First-principles data

We ran GFN1-xTB (tight binding) on β-tin germanium and found that its density of states within about 0.2 eV of the Fermi level is 0.407 states/eV per atom, its mean Fermi velocity is 12.69 10⁵ m/s and its energy relative to the P43212 structure is 300.8 meV/atom.
We ran LDA on the barium aluminum tantalum selenide Ba2AlTaSe6 in P4/mmm and found that its density of states within about 0.2 eV of the Fermi level is 0.241 states/eV per atom.
When SbBN2 in R3m ((0001)-plane biaxial strain: -2.4%, cell clamped out of plane) is calculated with PBEsol, the density of states within about 0.2 eV of the Fermi level is 0.211 states/eV per atom, the mean Fermi velocity is 5.218 10⁵ m/s and the mean in-plane stress, positive in tension is -14.23 GPa.
We ran rSCAN on VSiCSn in Pmm2 (remark: not the ground state; doubtful) and found that its density of states within about 0.2 eV of the Fermi level is 0.690 states/eV per atom and its mean Fermi velocity is 2.436 10⁵ m/s.
We ran AM05 on niccolite (nickel arsenide) (5 GPa) and found that its density of states within about 0.2 eV of the Fermi level is 0.523 states/eV per atom and its mean Fermi velocity is 5.661 10⁵ m/s.
We ran PBEsol on auricupride (AuCu3) (+0.8% (001) biaxial strain) and found that its density of states within about 0.2 eV of the Fermi level is 0.285 states/eV per atom, its energy relative to the unstrained cell is 0.633 meV/atom and its mean in-plane stress, positive in tension is 1.015 GPa.
When the magnesium ruthenium phosphide MgRuP2 in R3m is calculated with PBEsol, the density of states within about 0.2 eV of the Fermi level is 0.818 states/eV per atom and the mean Fermi velocity is 3.539 10⁵ m/s.
When A15 Zr3Au in Pm-3n is calculated with vdW-DF-cx, the density of states within about 0.2 eV of the Fermi level is 1.033 states/eV per atom.
We ran revTPSS on HfTe2 (hafnium ditelluride) in P-3m1 and found that its density of states within about 0.2 eV of the Fermi level is 0.296 states/eV per atom.
When CrMnP2S6 in C2 (+1.5% (001) biaxial strain) is calculated with LDA (remark: doubtful: the average over energy may be far from the value at the Fermi level itself, and can even change the other way), the density of states within about 0.2 eV of the Fermi level is 0.230 states/eV per atom and the spin polarisation near the Fermi level is -83.23 %.
We ran LDA on the Ga-In compound GaIn2 in P-3m1 and found that its density of states within about 0.2 eV of the Fermi level is 0.382 states/eV per atom and its mean Fermi velocity is 13.19 10⁵ m/s.
We ran PBEsol on the sodium lithium vanadium selenide NaLiV2Se4 in P2/m (uniaxially strained by +1.5% along [001], zero transverse strain) and found that its density of states within about 0.2 eV of the Fermi level is 1.004 states/eV per atom, its spin polarisation near the Fermi level is 99.57 %, its largest spin moment on one atom is 1.856 μB, its energy relative to the unstrained cell is 0.992 meV/atom and its uniaxial stress, positive in tension is 1.206 GPa.
When the silver telluride AgTe3 in Im-3m (+0.75% [111] uniaxial strain) is calculated with LDA (remark: doubtful), the density of states within about 0.2 eV of the Fermi level is 0.383 states/eV per atom and the mean Fermi velocity is 8.461 10⁵ m/s.
We ran PBEsol on NiSb (nickel antimonide) in P63/mmc (using the PdSb cell parameters) and found that its density of states within about 0.2 eV of the Fermi level is 0.652 states/eV per atom, its mean Fermi velocity is 5.499 10⁵ m/s and its largest spin moment on one atom is 0.000 μB.
When the niobium boride Nb2B in P-3m1 (using the Nb2C cell parameters) is calculated with PBE, the density of states within about 0.2 eV of the Fermi level is 0.609 states/eV per atom and the mean Fermi velocity is 4.184 10⁵ m/s.
When Ag (elemental silver) is calculated with PW91, the density of states within about 0.2 eV of the Fermi level is 0.261 states/eV per atom and the mean Fermi velocity is 14.27 10⁵ m/s.
We ran r²SCAN+D3(BJ) on the Li-Al compound Li3Al2 in R-3m (+1.2% (11-20) biaxial strain) and found that its density of states within about 0.2 eV of the Fermi level is 0.184 states/eV per atom.
When hcp Ru in P63/mmc is calculated with r²SCAN, the density of states within about 0.2 eV of the Fermi level is 0.760 states/eV per atom and the mean Fermi velocity is 6.859 10⁵ m/s.
We ran PBEsol on the lead germanide Pb3Ge in C2/m (using the Sn3Ge cell parameters) and found that its density of states within about 0.2 eV of the Fermi level is 0.531 states/eV per atom.
We ran MS2 on MoCoSi in F-43m (on the lattice of HfCoSi) and found that its density of states within about 0.2 eV of the Fermi level is 1.027 states/eV per atom, its mean Fermi velocity is 1.910 10⁵ m/s and its largest spin moment on one atom is 0.550 μB.
When ordered Hf0.5Ti1.5N in Amm2 (+1% [010] uniaxial strain) is calculated with LDA, the density of states within about 0.2 eV of the Fermi level is 0.482 states/eV per atom.
When a nanosheet of CaSnSe2Te (using the PbSnSe2Te cell parameters) is calculated with r²SCAN, the density of states within about 0.2 eV of the Fermi level is 0.829 states/eV per atom.
We ran PBEsol on VTi3Si4 in Pm and found that its density of states within about 0.2 eV of the Fermi level is 0.550 states/eV per atom.
When cubic Laves phase SrPd2 is calculated with r²SCAN, the density of states within about 0.2 eV of the Fermi level is 0.362 states/eV per atom.